Crystal  Symmetry  Case  Method  Surface energy σ [J m-2]
PtAg3  I4/mmm  (111)-oriented surface  r2SCAN meta-GGA  1.22
Sr4AcAsSe4  P4/nmm  (112)-oriented surface  r2SCAN+rVV10  0.66
Cu2Co2Te5Se  Pmmn  (010)-oriented surface  r2SCAN meta-GGA  0.33
Zr32O9N27  P31m  (11-20)-oriented surface  r2SCAN meta-GGA  1.93
OsPd8Au3Sn12  P2/m  (001) surface  r2SCAN meta-GGA  0.93
Sr3SnS4  Pmmm  (010)-oriented surface  r2SCAN+rVV10  0.52
LiSrAs  Pnma  (111)-oriented surface  r2SCAN+rVV10  0.90
TlCu14In7Ga6O28  P-3  (10-10)-oriented surface  r2SCAN meta-GGA  0.81